Calculated properties

a-SiO₂ slab with 4.1 surface OH per nm², reaction O-H* + RuCpEt(CO)2 → O-RuEt(CO)2* + CpH (RuCpEt(CO)2 = dicarbonyl(cyclopentadienyl)(ethyl)ruthenium) at a full inhibitor layer of acetic acid (bound by AcOH + OH* → C2H3O2* + H2O; 3.4 per nm²), 1.45 nm² cell, gas at 10 Pa by transition-state theory on ωB97M-V//r²SCAN+rVV10 (remark: not checked against measurements; one patch of a glass that a learned potential made; the slab has a lower form; with estimated vibrations) → log10(net TOF / s⁻¹) at 150 °C, without competing reactions -24.3, log10(net TOF / s⁻¹) at 250 °C, without competing reactions -20.0, log10(net TOF / s⁻¹) at 350 °C, without competing reactions -17.1
pristine Cu(110), HfCl4 adsorbed on a full inhibitor layer of (dimethylamino)trimethylsilane (bound by SiMe3(NMe2) → SiC5H14N* + ½ H2; 1.9 per nm²), less one molecule per cell,, 1.08 nm² cell by optB88-vdW//r²SCAN+rVV10 (remark: not checked against measurements; the inhibitors move aside, over an unknown barrier) → molecular ΔE_ads (negative for binding) -1.85 eV
bare Ru(0001), dicobalt hexacarbonyl tert-butylacetylene adsorbed on a full inhibitor layer of aniline (bound by aniline → C6H6N* + ½ H2; 1.9 per nm²), 1.57 nm² cell by transition-state theory on rev-vdW-DF2//r²SCAN+rVV10 (remark: not checked against measurements; with estimated vibrations) → Arrhenius activation energy of molecular desorption at 250 °C 0.84 eV, log10 k_des (k_des in s⁻¹) for desorption of the intact molecule at 150 °C 8.8, log10 k_des (k_des in s⁻¹) for desorption of the intact molecule at 250 °C 10.8, log10 k_des (k_des in s⁻¹) for desorption of the intact molecule at 350 °C 12.1
bare cubic TaN(100), distorted, inhibitor layer of bis(dimethylamino)dimethylsilane (bound by SiMe2(NMe2)2 → SiC4H12N* + C2H6N*), 1.54 nm² cell by r²SCAN+rVV10 (remark: this method missed its lab check on layers' densities and losses; its electronic state is in doubt) → reaction energy per newly adsorbed molecule as the surface density rises from 0 to 0.6 molecules/nm² -2.71 eV
pristine W(110), reaction MoCp2H2 → C10H11Mo* + H* (by C-H scission; MoCp2H2 = bis(cyclopentadienyl)dihydridomolybdenum) at a full inhibitor layer of butanethiol (bound by BuSH → C4H9S* + ½ H2; 6.1 per nm²), 1.48 nm² cell, gas at 10 Pa by transition-state theory on optB88-vdW//r²SCAN+rVV10 (remark: not checked against measurements; from a constrained structure, not a true saddle; with estimated vibrations) → activation energy of the reaction from the adsorbed state, from the local Arrhenius slope at 250 °C 6.08 eV, log10 of the surface reaction rate constant relative to the adsorbed state, k in s⁻¹, T = 250 °C -46.3, log10 of the reactive sticking probability at 250 °C -59.7
bare TiN(100), reaction Ru(EtCp)(NC4H4) → Ru(EtCp)* + NC4H4* (Ru(EtCp)(NC4H4) = (ethylcyclopentadienyl)(pyrrolyl)ruthenium) at a full inhibitor layer of butanethiol (bound by BuSH → C4H9S* + ½ H2; 5.6 per nm²), less one molecule per cell,, 1.78 nm² cell by rev-vdW-DF2//r²SCAN+rVV10 (remark: not checked against measurements; from a constrained structure, not a true saddle; the reference layer relaxed to a lower form) → transition-state energy referenced to the reactants at infinite separation 4.18 eV, transition-state energy relative to the adsorbed state 4.66 eV, change in transition-state energy due to the inhibitor (inhibited − uninhibited, most favorable site on each) 4.46 eV
amorphous HfO₂ bearing 6.7 fluorine atoms per square nanometer, reaction MoO2Cl2 → MoO2Cl* + Cl* at a full inhibitor layer of butanethiol (bound by BuSH + F* → C4H9S* + HF; 4.2 per nm²), less one molecule per cell,, 1.19 nm² cell by r²SCAN+rVV10 (remark: an unconfirmed saddle; one patch of a glass that a learned potential made; the slab has a lower form) → QTAIM charge of the reacting Hf atom at the transition state 2.66 e, QTAIM charge of the reacting F atom at the transition state -0.77 e, QTAIM charge of the reacting Mo atom at the transition state 2.48 e, QTAIM charge of the reacting Cl atom at the transition state -0.66 e
amorphous Al₂O₃ bearing 7.2 fluorine atoms per square nanometer, reaction Ru(EtCp)2 → Ru(EtCp)* + EtCp* (Ru(EtCp)2 = bis(ethylcyclopentadienyl)ruthenium), 1.11 nm² cell, gas at 10 Pa by transition-state theory on rev-vdW-DF2//r²SCAN+rVV10 (remark: this method missed its lab check on sticking probabilities; an unconfirmed saddle; crowded by its periodic images; one patch of a glass that a learned potential made; the saddle may be that of another motion; the slab has a lower form; with estimated vibrations) → activation energy of the reaction from the adsorbed state, from the local Arrhenius slope at 250 °C 3.57 eV, log10 of the surface reaction rate constant relative to the adsorbed state, k in s⁻¹, T = 250 °C -21.5, base-10 logarithm of the reverse rate coefficient in s⁻¹ at 250 °C 9.4, log10 of the forward turnover frequency in s⁻¹ at 250 °C, neglecting the reverse reaction -25.1
OH-covered wurtzite CoO(0001) (5.7 bridging OH/nm²) as a model for the native oxide on Co, reaction O-H* + HfCl4 → O-HfCl3* + HCl at a full inhibitor layer of (dimethylamino)trimethylsilane (bound by SiMe3(NMe2) + H* → SiC3H9* + C2H7N; 2.8 per nm²), less one molecule per cell,, 1.40 nm² cell by rev-vdW-DF2//r²SCAN+rVV10 (remark: not checked against measurements; this method nearly closes the oxide's gap) → net reaction energy with reactants and products at infinite separation -1.58 eV
non-crystalline Si₃N₄ with 4.3 surface NH₂ and 4.3 surface NH per square nanometer, reaction C8H18O3P* + H2O → OctPO3H2 + OH* at a full inhibitor layer of octylphosphonic acid (bound by OctPO3H2 + NH2* → PC8H18O3* + NH3; 4.3 per nm²), 1.16 nm² cell, gas at 10 Pa by transition-state theory on r²SCAN+rVV10 (remark: this method missed its lab check on layers' densities and losses; its edge-sharing tetrahedra may be unusually reactive; one patch of a glass that a learned potential made; the slab has a lower form) → 250 °C desorption rate constant of the gaseous product, as log10(k/s⁻¹) 3.3, log10 of the reactive sticking probability at 250 °C -13.6